{"compound": "Ga-Zn-O in the amorphous phase (Ga:Zn at. ratio 1:1)", "system": "O atom (bonded to 2 Ga and 1 Zn; 2.51 Å from the defect) at an O vacancy holding one H (charge +1; as H on metal; the missing O was bonded to 1 Ga and 2 Zn; nearest metals Zn at 1.6 Å, Zn at 1.9 Å, Ga at 2.8 Å, Ga at 3.2 Å and Ga at 3.4 Å)", "method": "DFT (r2SCAN)", "remark": "not checked against measurements; a learned potential made the glass; includes a lasting rearrangement of the glass; without the cell's charged background, about 0.2 eV higher per unit of positive charge; with the core hole its sign may differ", "initial-state O 1s binding-energy shift (relative to its element's mean in the defect-free film) [eV]": -0.45, "initial-state O 1s binding-energy shift (relative to the same atom without the defect) [eV]": -0.10}
{"compound": "In-Ga-O in the amorphous phase (In:Ga at. ratio 1:5)", "system": "O atom (neighbours Ga at 1.84 Å (which has 5 O), Ga at 1.88 Å (4 O), Ga at 2.05 Å (4 O); 2.45 Å from the defect) at an O vacancy with one H 2.2 Å away (charge -1; as H on metal; the missing O was bonded to 3 Ga; the metals nearest to the vacant site are Ga at 1.5 Å, Ga at 1.6 Å, Ga at 2.2 Å, In at 3.2 Å and Ga at 3.4 Å)", "method": "DFT (r2SCAN)", "remark": "not checked against measurements; a learned potential made the glass; metals trap two of the electrons, and in HSE06 such forms are almost never as stable as charge +1; without the cell's charged background, about 0.2 eV higher per unit of positive charge; with the core hole its sign may differ", "initial-state O 1s binding-energy shift (relative to its element's mean in the defect-free film) [eV]": -0.07, "initial-state O 1s binding-energy shift (relative to the same atom without the defect) [eV]": -0.73}
{"compound": "In-Ga-O in the amorphous phase (In:Ga at. ratio 1:1)", "system": "O atom (bonded to 2 In and 1 Ga; 2.14 Å from the defect) at interstitial H (charge +1; as a hydroxyl; nearest metals Ga at 2.5 Å, In at 2.6 Å, Ga at 2.6 Å, Ga at 2.7 Å and In at 2.8 Å)", "method": "DFT (r2SCAN)", "remark": "not checked against measurements; a learned potential made the glass; includes a lasting rearrangement of the glass; without the cell's charged background, about 0.2 eV higher per unit of positive charge; with the core hole its sign may differ", "initial-state O 1s binding-energy shift (relative to its element's mean in the defect-free film) [eV]": 0.54, "initial-state O 1s binding-energy shift (relative to the same atom without the defect) [eV]": 0.18}
{"compound": "amorphous In-Ga oxide (In:Ga = 3:1)", "system": "O atom (bonded to 4 In; 3.15 Å from the defect) at an O vacancy (charge +2; the missing O was bonded to 3 In; nearest metals In at 2.4 Å, In at 2.6 Å, In at 2.8 Å, In at 2.8 Å and Ga at 2.9 Å)", "method": "DFT (r2SCAN)", "remark": "not checked against measurements; a learned potential made the glass; without the cell's charged background, about 0.2 eV higher per unit of positive charge; with the core hole its sign may differ", "initial-state O 1s binding-energy shift (relative to its element's mean in the defect-free film) [eV]": 0.28, "initial-state O 1s binding-energy shift (relative to the same atom without the defect) [eV]": 0.22}
{"compound": "In-Ga-O in the amorphous phase (In:Ga at. ratio 2:1)", "system": "O atom (bonded to 3 In and 1 Ga; 2.74 Å from the defect) at an O vacancy (charge 0; the missing O was bonded to 3 In and 1 Ga; nearest metals In at 2.0 Å, In at 2.1 Å, In at 2.1 Å, Ga at 2.3 Å and Ga at 4.0 Å)", "method": "DFT (r2SCAN)", "remark": "not checked against measurements; a learned potential made the glass; it may ionize in a larger cell; with the core hole its sign may differ", "initial-state O 1s binding-energy shift (relative to its element's mean in the defect-free film) [eV]": 0.43, "initial-state O 1s binding-energy shift (relative to the same atom without the defect) [eV]": 0.16}
{"compound": "non-crystalline In–Ga–Zn oxide with [In]:[Ga]:[Zn] = 1:2:1", "system": "O atom (bonded to 2 Ga and 1 Zn; 3.76 Å from the defect) at interstitial H (charge +1; as a hydroxyl; nearest metals Zn at 2.4 Å, Ga at 2.4 Å, In at 2.6 Å, In at 2.6 Å and In at 2.7 Å)", "method": "DFT (r2SCAN)", "remark": "not checked against measurements; a learned potential made the glass; without the cell's charged background, about 0.2 eV higher per unit of positive charge; with the core hole its sign may differ", "initial-state O 1s binding-energy shift (relative to its element's mean in the defect-free film) [eV]": -0.03, "initial-state O 1s binding-energy shift (relative to the same atom without the defect) [eV]": 0.04}
{"compound": "In-Zn-O in the amorphous phase (In:Zn at. ratio 1:3)", "system": "O atom (of a hydroxyl; neighbours Zn at 1.99 Å (which has 4 O), In at 2.35 Å (6 O), Zn at 2.42 Å (5 O); H at 0.968 Å; 0.97 Å from the defect) at interstitial H (charge -1; as a hydroxyl; nearest metals Zn at 2.4 Å, Zn at 2.7 Å, Zn at 2.7 Å, In at 2.8 Å and In at 2.9 Å)", "method": "DFT (r2SCAN)", "remark": "not checked against measurements; a learned potential made the glass; it may ionize in a larger cell; metals trap two of the electrons, and in HSE06 such forms are almost never as stable as charge +1; includes a lasting rearrangement of the glass; without the cell's charged background, about 0.2 eV higher per unit of positive charge; with the core hole its sign may differ", "initial-state O 1s binding-energy shift (relative to its element's mean in the defect-free film) [eV]": 0.32, "initial-state O 1s binding-energy shift (relative to the same atom without the defect) [eV]": 0.87}
{"compound": "amorphous InGaZnO4 (cooled at 3 K/ps)", "system": "O atom (bonded to 1 In, 1 Ga and 1 Zn; 3.75 Å from the defect) at interstitial H (charge +1; as a hydroxyl; nearest metals Zn at 2.3 Å, Zn at 2.4 Å, Zn at 2.5 Å, Ga at 2.6 Å and In at 2.9 Å)", "method": "DFT (r2SCAN)", "remark": "not checked against measurements; a learned potential made the glass; includes a lasting rearrangement of the glass; without the cell's charged background, about 0.2 eV higher per unit of positive charge; with the core hole its sign may differ", "initial-state O 1s binding-energy shift (relative to its element's mean in the defect-free film) [eV]": 0.30, "initial-state O 1s binding-energy shift (relative to the same atom without the defect) [eV]": -0.01}